Calculations on a surface Al atom (bonded to 6 Ni and 2 Al, and to Cl of the adsorbate; 0.2 Å above the adsorbate-free surface's top heavy atom; one of 2 alike) beside intact adsorbed AlCl3 on bare NiAl(110) (coverage 1.08 per nm²) with r2SCAN+rVV10 yield a smallest bond length d(Al–Ni) of 2.49 angstrom, a longest Al-Ni bond distance of 2.67 angstrom, a length of the shortest aluminum–aluminum bond of 2.87 angstrom, a maximum bond distance r_max(Al–Al) of 2.89 angstrom and an Al(surface)-Cl(adsorbate) bond distance of 2.45 angstrom.